Relaxed structures from a DFT study of the aqueous cleavage of the Sc-N bond of Sc(OH)2(H2O)-NHSc(OH)2(H2O) (a cluster model of ScN) by water; 3 further explicit waters, hydrolysis

They can include metastable forms and fragments. Learned potentials proposed many of the starting structures.

The products' complex (17 H, 1 N, 10 O and 2 Sc atoms, singlet), relaxed in B3LYP-D4 in a continuum of water:
30
pbc="F F F"
O 2.36 0.688 3.538
Sc 1.206 0.048 2.072
O -0.795 0.275 2.101
O 1.352 1.91 0.965
N 0.96 -1.974 3.174
Sc -1.08 0.707 -2.036
O -1.706 -1.333 -2.949
O -2.957 1.385 -2.164
O -0.326 2.22 -0.866
O -0.435 1.221 -3.863
O -1.635 -0.496 -0.226
O 1.942 -0.965 0.492
O 0.914 -0.307 -1.782
H 2.804 0.162 4.216
H -1.354 -0.016 2.834
H 2.196 -1.898 0.525
H 1.327 -0.578 -0.89
H 0.367 -2.629 2.657
H -1.243 -1.566 -3.77
H -3.311 1.782 -2.971
H 0.529 -1.86 4.096
H -0.932 2.936 -0.63
H -2.54 -0.834 -0.158
H -1.036 1.586 -4.526
H 0.661 2.064 0.186
H -1.362 -0.194 0.707
H 1.852 -2.451 3.331
H -1.617 -2.111 -2.375
H 2.218 2.197 0.64
H 1.639 0.031 -2.327
